tetragonal BVO4 [I41/amd, no. 141] / PET-OMAD-S (machine-learned potential) / volume 7.9 Å³ per atom